Simulation summary

| crystal | case | method | highest spin magnetic moment among all atomic sites [μB] | strain energy per atom [meV atom⁻¹] | mean in-plane normal stress in the tension-positive convention [GPa] | experiment |
|---|---|---|---|---|---|---|
| murashkoite (FeP) | +2% biaxial strain in the (010) plane | GGA-PBEsol | 0.613 | 11.63 | 8.525 | unstrained FeP (Pnma): ordered moment = 0.37 μB (for Fe, 4.2 K, Fe II site) |